Relaxed structures from a DFT study of interstitial Na at the Lomer edge dislocation in Si (Fd-3m)

They can include metastable forms and reference structures, such as a clean host or a free molecule. Learned potentials proposed many of the starting structures, and made any amorphous part.

The defect in the dipole's cell (NaSi560, charge +1), relaxed in r2SCAN:
561
Lattice="19.118 -19.3038 -1.9265 19.1181 19.3038 1.9234 0 0 15.3992" pbc="T T T"
Si 19.201 -17.249 -0.003
Si 21.217 -15.867 -0.003
Si 17.394 -15.839 -0.003
Si 15.895 -11.675 -0.002
Si 19.628 -11.739 -0.003
Si 23.467 -11.736 -0.004
Si 12.127 -11.547 -0.003
Si 25.447 -10.375 -0.005
Si 10.194 -10.285 -0.002
Si 14.052 -10.287 -0.002
Si 17.785 -10.316 -0.002
Si 21.551 -10.347 -0.004
Si 8.273 -6.469 -0.001
Si 12.114 -6.468 -0.001
Si 15.825 -6.307 -0.002
Si 19.529 -6.194 -0.002
Si 23.394 -6.168 -0.003
Si 27.348 -6.039 -0.003
Si 31.276 -6.039 -0.003
Si 10.193 -5.235 -0.001
Si 6.49 -5.02 -0.001
Si 13.898 -5.02 -0.001
Si 17.577 -4.814 -0.002
Si 21.393 -4.807 -0.003
Si 25.288 -4.742 -0.004
Si 33.337 -4.743 -0.003
Si 29.312 -4.578 -0.006
Si 9.003 -1.244 -0.001
Si 11.384 -1.244 -0.001
Si 5.411 -0.765 -0.001
Si 14.975 -0.764 -0.002
Si 1.541 -0.71 -0.001
Si 18.846 -0.71 -0.002
Si 22.718 -0.667 -0.003
Si 35.906 -0.667 -0.004
Si 26.659 -0.544 -0.004
Si 31.966 -0.544 -0.004
Si 18.852 -18.591 1.923
Si 17.58 -14.482 1.922
Si 21.394 -14.497 1.922
Si 19.533 -13.106 1.922
Si 23.395 -13.138 1.922
Si 15.83 -12.986 1.923
Si 10.194 -9.006 1.923
Si 14.05 -9.005 1.923
Si 17.782 -8.981 1.923
Si 21.548 -8.958 1.921
Si 25.444 -8.942 1.92
Si 29.312 -8.934 1.921
Si 8.261 -7.743 1.924
Si 12.126 -7.743 1.923
Si 15.894 -7.619 1.923
Si 19.626 -7.561 1.922
Si 23.467 -7.574 1.919
Si 27.371 -7.495 1.916
Si 10.193 -3.99 1.924
Si 6.583 -3.72 1.924
Si 13.804 -3.72 1.923
Si 17.386 -3.459 1.922
Si 21.211 -3.437 1.922
Si 25.158 -3.342 1.92
Si 33.467 -3.343 1.921
Si 29.313 -3.115 1.92
Si 8.505 -2.476 1.923
Si 11.882 -2.476 1.924
Si 4.986 -2.097 1.924
Si 15.4 -2.096 1.923
Si 19.195 -2.053 1.923
Si 23.052 -2.021 1.921
Si 35.572 -2.021 1.92
Si 27.057 -1.898 1.92
Si 31.568 -1.898 1.92
Si 7.939 1.894 1.924
Si 12.448 1.894 1.923
Si 3.938 2.021 1.924
Si 16.449 2.021 1.923
Si 20.305 2.055 1.922
Si 24.1 2.101 1.919
Si 34.525 2.103 1.918
Si 27.615 2.514 1.876
Si 31.01 2.513 1.877
Si 10.193 3.108 1.924
Si 6.044 3.342 1.924
Si 14.342 3.341 1.924
Si 18.289 3.437 1.923
Si 22.113 3.463 1.923
Si 25.684 3.737 1.918
Si 32.941 3.738 1.917
Si 29.313 4.016 1.915
Si 8.257 7.479 1.923
Si 12.131 7.479 1.923
Si 16.038 7.567 1.923
Si 19.879 7.563 1.922
Si 23.611 7.629 1.922
Si 27.379 7.755 1.921
Si 10.194 8.921 1.922
Si 14.058 8.929 1.922
Si 17.955 8.955 1.923
Si 21.721 8.988 1.923
Si 25.454 9.015 1.922
Si 23.68 12.996 1.923
Si 16.112 13.135 1.924
Si 19.976 13.109 1.923
Si 18.112 14.497 1.923
Si 21.927 14.489 1.923
Si 19.2 -17.249 3.848
Si 21.217 -15.866 3.847
Si 17.395 -15.837 3.848
Si 15.894 -11.675 3.848
Si 19.627 -11.739 3.847
Si 23.467 -11.736 3.847
Si 12.127 -11.548 3.848
Si 25.447 -10.375 3.846
Si 10.194 -10.285 3.849
Si 14.052 -10.287 3.848
Si 17.785 -10.316 3.848
Si 21.551 -10.347 3.847
Si 8.273 -6.469 3.849
Si 12.114 -6.469 3.848
Si 15.824 -6.308 3.848
Si 19.526 -6.195 3.847
Si 23.388 -6.175 3.844
Si 27.341 -6.056 3.842
Si 31.284 -6.056 3.843
Si 10.193 -5.235 3.849
Si 6.49 -5.021 3.849
Si 13.897 -5.021 3.848
Si 17.576 -4.814 3.847
Si 21.39 -4.808 3.846
Si 25.281 -4.752 3.836
Si 33.344 -4.754 3.837
Si 29.312 -4.614 3.818
Si 9.003 -1.243 3.848
Si 11.384 -1.244 3.849
Si 5.411 -0.765 3.849
Si 14.974 -0.764 3.848
Si 1.542 -0.71 3.849
Si 18.845 -0.71 3.847
Si 22.717 -0.667 3.844
Si 35.907 -0.667 3.843
Si 26.658 -0.537 3.84
Si 31.967 -0.537 3.84
Si 7.545 0.545 3.849
Si 12.841 0.545 3.848
Si 3.605 0.668 3.849
Si 16.782 0.669 3.848
Si 20.653 0.713 3.847
Si 24.519 0.774 3.849
Si 34.105 0.775 3.847
Si 28.095 1.301 3.803
Si 30.53 1.301 3.804
Si 10.193 4.569 3.848
Si 6.169 4.739 3.848
Si 14.218 4.738 3.848
Si 18.111 4.807 3.848
Si 21.926 4.82 3.847
Si 25.606 5.034 3.846
Si 33.018 5.034 3.846
Si 29.313 5.254 3.845
Si 8.231 6.032 3.848
Si 12.155 6.031 3.848
Si 16.109 6.165 3.848
Si 19.973 6.197 3.848
Si 23.676 6.317 3.847
Si 27.388 6.482 3.847
Si 31.236 6.483 3.846
Si 17.958 10.344 3.848
Si 21.724 10.322 3.847
Si 25.456 10.298 3.847
Si 14.061 10.362 3.846
Si 16.04 11.728 3.846
Si 19.878 11.742 3.848
Si 23.612 11.684 3.847
Si 12.134 11.809 3.843
Si 22.119 15.844 3.848
Si 18.294 15.867 3.848
Si 20.31 17.251 3.848
Si 18.852 -18.591 5.774
Si 17.58 -14.482 5.774
Si 21.394 -14.497 5.773
Si 19.533 -13.106 5.773
Si 23.396 -13.138 5.772
Si 15.83 -12.986 5.774
Si 10.194 -9.006 5.774
Si 14.05 -9.005 5.773
Si 17.782 -8.982 5.773
Si 21.548 -8.957 5.772
Si 25.445 -8.942 5.772
Si 29.312 -8.937 5.772
Si 8.261 -7.743 5.774
Si 12.126 -7.743 5.773
Si 15.894 -7.619 5.773
Si 19.626 -7.561 5.772
Si 23.467 -7.574 5.772
Si 27.373 -7.496 5.772
Si 10.193 -3.991 5.774
Si 6.584 -3.721 5.774
Si 13.803 -3.72 5.773
Si 17.382 -3.459 5.772
Si 21.2 -3.441 5.772
Si 25.104 -3.377 5.771
Si 33.52 -3.378 5.773
Si 29.313 -3.226 5.772
Si 8.505 -2.476 5.773
Si 11.881 -2.477 5.774
Si 4.989 -2.097 5.774
Si 15.398 -2.096 5.773
Si 19.19 -2.052 5.773
Si 23.031 -2.018 5.772
Si 35.592 -2.018 5.772
Si 26.98 -1.939 5.772
Si 31.645 -1.94 5.772
Na 29.312 -0.349 5.771
Si 7.939 1.894 5.774
Si 12.448 1.894 5.773
Si 3.938 2.021 5.774
Si 16.449 2.021 5.773
Si 20.306 2.055 5.773
Si 24.098 2.105 5.773
Si 34.526 2.107 5.771
Si 27.619 2.503 5.771
Si 31.006 2.503 5.772
Si 10.193 3.109 5.773
Si 6.044 3.342 5.774
Si 14.343 3.341 5.774
Si 18.289 3.437 5.773
Si 22.111 3.466 5.773
Si 25.689 3.734 5.773
Si 32.936 3.735 5.772
Si 29.313 4.011 5.772
Si 8.256 7.479 5.773
Si 12.131 7.478 5.773
Si 16.038 7.567 5.773
Si 19.879 7.563 5.773
Si 23.611 7.628 5.772
Si 27.38 7.755 5.773
Si 10.194 8.92 5.772
Si 14.058 8.929 5.772
Si 17.955 8.955 5.773
Si 21.721 8.988 5.772
Si 25.454 9.015 5.772
Si 23.681 12.995 5.772
Si 16.119 13.127 5.771
Si 19.979 13.108 5.773
Si 18.115 14.496 5.772
Si 21.929 14.489 5.773
Si 19.201 -17.249 7.699
Si 21.217 -15.866 7.697
Si 17.394 -15.839 7.698
Si 15.895 -11.675 7.699
Si 19.628 -11.739 7.698
Si 23.467 -11.736 7.697
Si 12.127 -11.548 7.7
Si 25.447 -10.375 7.698
Si 10.194 -10.286 7.699
Si 14.052 -10.287 7.698
Si 17.785 -10.316 7.698
Si 21.551 -10.347 7.697
Si 8.273 -6.469 7.699
Si 12.114 -6.468 7.698
Si 15.824 -6.307 7.698
Si 19.526 -6.195 7.697
Si 23.388 -6.175 7.7
Si 27.341 -6.055 7.701
Si 31.284 -6.056 7.702
Si 10.193 -5.235 7.699
Si 6.49 -5.021 7.699
Si 13.897 -5.02 7.698
Si 17.576 -4.814 7.697
Si 21.39 -4.808 7.698
Si 25.281 -4.752 7.707
Si 33.343 -4.753 7.708
Si 29.313 -4.614 7.726
Si 9.003 -1.244 7.698
Si 11.384 -1.244 7.699
Si 5.412 -0.765 7.699
Si 14.974 -0.764 7.698
Si 1.542 -0.71 7.7
Si 18.845 -0.71 7.698
Si 22.717 -0.667 7.701
Si 35.907 -0.667 7.7
Si 26.657 -0.537 7.705
Si 31.967 -0.537 7.704
Si 7.545 0.545 7.699
Si 12.841 0.545 7.698
Si 3.605 0.668 7.699
Si 16.782 0.669 7.698
Si 20.653 0.713 7.698
Si 24.519 0.774 7.697
Si 34.105 0.775 7.696
Si 28.095 1.301 7.74
Si 30.529 1.301 7.741
Si 10.193 4.569 7.699
Si 6.169 4.739 7.699
Si 14.218 4.738 7.699
Si 18.111 4.807 7.698
Si 21.926 4.82 7.699
Si 25.606 5.034 7.699
Si 33.019 5.035 7.698
Si 29.312 5.253 7.699
Si 8.231 6.032 7.698
Si 12.155 6.031 7.699
Si 16.109 6.165 7.699
Si 19.973 6.197 7.698
Si 23.675 6.317 7.698
Si 27.389 6.482 7.699
Si 31.236 6.483 7.698
Si 17.958 10.345 7.698
Si 21.724 10.322 7.697
Si 25.456 10.298 7.698
Si 14.061 10.361 7.699
Si 16.039 11.729 7.699
Si 19.879 11.742 7.698
Si 23.612 11.684 7.697
Si 12.133 11.807 7.699
Si 22.122 15.843 7.698
Si 18.305 15.863 7.698
Si 20.315 17.251 7.698
Si 18.851 -18.593 9.623
Si 17.581 -14.483 9.623
Si 21.395 -14.497 9.623
Si 19.533 -13.106 9.623
Si 23.396 -13.138 9.622
Si 15.832 -12.985 9.625
Si 10.194 -9.006 9.624
Si 14.05 -9.003 9.623
Si 17.783 -8.981 9.622
Si 21.548 -8.957 9.623
Si 25.445 -8.942 9.624
Si 29.312 -8.934 9.623
Si 8.261 -7.743 9.624
Si 12.126 -7.742 9.623
Si 15.894 -7.619 9.623
Si 19.627 -7.561 9.623
Si 23.467 -7.574 9.625
Si 27.372 -7.495 9.628
Si 10.193 -3.99 9.623
Si 6.583 -3.72 9.624
Si 13.804 -3.72 9.623
Si 17.386 -3.459 9.622
Si 21.212 -3.437 9.623
Si 25.158 -3.342 9.623
Si 33.467 -3.343 9.624
Si 29.313 -3.115 9.624
Si 8.505 -2.476 9.623
Si 11.882 -2.477 9.623
Si 4.986 -2.097 9.624
Si 15.4 -2.096 9.623
Si 19.195 -2.053 9.623
Si 23.052 -2.021 9.624
Si 35.572 -2.021 9.623
Si 27.057 -1.897 9.624
Si 31.568 -1.898 9.624
Si 7.939 1.894 9.624
Si 12.448 1.894 9.623
Si 3.938 2.021 9.624
Si 16.449 2.021 9.623
Si 20.305 2.055 9.624
Si 24.1 2.102 9.626
Si 34.526 2.103 9.625
Si 10.193 3.108 9.623
Si 6.044 3.342 9.624
Si 14.342 3.341 9.623
Si 18.288 3.437 9.623
Si 22.112 3.464 9.623
Si 25.684 3.738 9.627
Si 32.941 3.738 9.626
Si 29.313 4.016 9.628
Si 8.256 7.479 9.624
Si 12.131 7.478 9.624
Si 16.038 7.567 9.624
Si 19.879 7.563 9.623
Si 23.611 7.629 9.623
Si 27.379 7.755 9.624
Si 10.194 8.92 9.624
Si 14.058 8.929 9.625
Si 17.955 8.955 9.624
Si 21.721 8.988 9.623
Si 25.454 9.015 9.623
Si 23.681 12.996 9.622
Si 16.119 13.128 9.626
Si 19.979 13.108 9.623
Si 18.115 14.496 9.624
Si 21.929 14.489 9.623
Si 27.615 2.514 9.667
Si 31.01 2.513 9.667
Si 19.2 -17.249 11.548
Si 21.216 -15.867 11.547
Si 17.393 -15.84 11.547
Si 15.897 -11.672 11.548
Si 19.628 -11.739 11.548
Si 23.467 -11.736 11.547
Si 12.129 -11.545 11.548
Si 25.447 -10.375 11.549
Si 10.194 -10.285 11.549
Si 14.053 -10.285 11.548
Si 17.787 -10.314 11.548
Si 21.551 -10.347 11.548
Si 8.273 -6.469 11.549
Si 12.114 -6.468 11.548
Si 15.825 -6.307 11.548
Si 19.529 -6.194 11.547
Si 23.394 -6.168 11.547
Si 27.348 -6.039 11.547
Si 31.276 -6.039 11.548
Si 10.193 -5.235 11.548
Si 6.49 -5.02 11.549
Si 13.898 -5.02 11.548
Si 17.577 -4.814 11.547
Si 21.393 -4.807 11.547
Si 25.288 -4.742 11.547
Si 33.337 -4.743 11.548
Si 29.312 -4.577 11.55
Si 9.003 -1.244 11.548
Si 11.384 -1.244 11.548
Si 5.411 -0.765 11.549
Si 14.975 -0.764 11.548
Si 1.541 -0.71 11.549
Si 18.846 -0.71 11.548
Si 22.718 -0.667 11.548
Si 35.906 -0.667 11.547
Si 26.66 -0.544 11.549
Si 31.965 -0.544 11.548
Si 7.545 0.545 11.549
Si 12.841 0.545 11.548
Si 3.604 0.668 11.549
Si 16.783 0.668 11.548
Si 20.654 0.711 11.548
Si 24.525 0.766 11.549
Si 34.1 0.767 11.547
Si 10.193 4.569 11.548
Si 6.169 4.739 11.549
Si 14.218 4.738 11.549
Si 18.111 4.807 11.548
Si 21.926 4.819 11.549
Si 8.231 6.032 11.549
Si 12.155 6.031 11.549
Si 16.109 6.165 11.549
Si 19.973 6.197 11.548
Si 23.673 6.318 11.549
Si 27.387 6.482 11.55
Si 31.237 6.483 11.549
Si 17.958 10.345 11.549
Si 21.723 10.323 11.547
Si 25.455 10.299 11.547
Si 19.878 11.742 11.548
Si 23.611 11.685 11.547
Si 22.119 15.844 11.548
Si 18.294 15.867 11.549
Si 20.31 17.251 11.548
Si 28.122 1.241 11.558
Si 30.503 1.241 11.559
Si 25.602 5.035 11.553
Si 33.022 5.036 11.552
Si 29.313 5.256 11.555
Si 14.061 10.362 11.551
Si 16.039 11.728 11.552
Si 12.134 11.808 11.555
Si 18.851 -18.593 13.472
Si 17.58 -14.483 13.471
Si 21.395 -14.497 13.472
Si 19.533 -13.107 13.472
Si 23.395 -13.138 13.471
Si 15.832 -12.985 13.471
Si 10.194 -9.005 13.473
Si 14.05 -9.003 13.473
Si 17.783 -8.98 13.473
Si 21.55 -8.955 13.472
Si 25.447 -8.937 13.471
Si 29.312 -8.931 13.472
Si 8.261 -7.742 13.474
Si 12.126 -7.742 13.473
Si 15.895 -7.618 13.473
Si 19.628 -7.56 13.472
Si 23.469 -7.57 13.471
Si 27.375 -7.488 13.471
Si 10.193 -3.99 13.473
Si 6.583 -3.72 13.473
Si 13.804 -3.72 13.473
Si 17.387 -3.458 13.472
Si 21.213 -3.436 13.472
Si 25.16 -3.343 13.471
Si 33.465 -3.343 13.472
Si 29.313 -3.111 13.472
Si 8.505 -2.476 13.473
Si 11.882 -2.477 13.473
Si 4.986 -2.097 13.474
Si 15.4 -2.096 13.472
Si 19.196 -2.053 13.472
Si 23.054 -2.021 13.472
Si 35.57 -2.021 13.471
Si 27.056 -1.897 13.472
Si 31.568 -1.898 13.472
Si 7.939 1.894 13.473
Si 12.448 1.894 13.473
Si 3.938 2.02 13.474
Si 16.449 2.021 13.473
Si 20.306 2.054 13.472
Si 24.101 2.101 13.473
Si 34.524 2.102 13.471
Si 27.62 2.487 13.471
Si 31.005 2.487 13.472
Si 10.193 3.108 13.473
Si 6.044 3.341 13.473
Si 14.342 3.341 13.473
Si 18.289 3.437 13.473
Si 22.114 3.462 13.473
Si 25.695 3.726 13.472
Si 32.929 3.727 13.471
Si 29.313 3.997 13.471
Si 8.257 7.479 13.474
Si 12.131 7.479 13.474
Si 16.038 7.567 13.474
Si 19.878 7.564 13.473
Si 23.609 7.632 13.472
Si 27.378 7.758 13.472
Si 10.194 8.921 13.475
Si 14.058 8.929 13.475
Si 17.954 8.955 13.474
Si 21.719 8.989 13.472
Si 25.452 9.017 13.472
Si 23.68 12.996 13.472
Si 16.112 13.135 13.473
Si 19.976 13.109 13.473
Si 18.112 14.497 13.473
Si 21.927 14.489 13.473
Si 7.545 0.545 15.398
Si 12.841 0.545 15.398
Si 3.604 0.668 15.399
Si 16.782 0.668 15.397
Si 20.654 0.711 15.397
Si 24.525 0.766 15.396
Si 34.1 0.767 15.395
Si 28.122 1.241 15.384
Si 30.503 1.241 15.385
Si 10.193 4.569 15.398
Si 6.169 4.739 15.398
Si 14.218 4.738 15.398
Si 18.111 4.807 15.397
Si 21.926 4.819 15.397
Si 25.602 5.035 15.391
Si 33.022 5.036 15.39
Si 29.313 5.256 15.387
Si 8.232 6.032 15.398
Si 12.155 6.031 15.398
Si 16.109 6.165 15.398
Si 19.974 6.196 15.398
Si 23.674 6.318 15.395
Si 27.387 6.482 15.395
Si 31.237 6.483 15.394
Si 17.956 10.347 15.398
Si 21.722 10.324 15.398
Si 25.455 10.3 15.397
Si 14.058 10.366 15.398
Si 16.037 11.732 15.398
Si 19.877 11.743 15.398
Si 23.611 11.685 15.397
Si 12.131 11.816 15.398
Si 22.118 15.844 15.398
Si 18.293 15.867 15.398
Si 20.309 17.251 15.397
